Formula; Space group; Functional; Result
Sc2IrCo; Fm-3m; DFT-HSE06; "DOS within ~0.2 eV of EF 0.341 states/eV per atom; spin polarization near EF -3.22 %; maximum local spin moment 1.572 Bohr magnetons"
ScHf3Zr2; No. 189; DFT-PBEsol; "DOS within ~0.2 eV of EF 0.657 states/eV per atom; G_Hill 54.05 GPa; aggregate Young's modulus Y (VRH) 137.2 GPa; single-crystal elastic constant C11 173.6 GPa; single-crystal elastic constant C12 54.79 GPa; single-crystal elastic constant C13 63.37 GPa"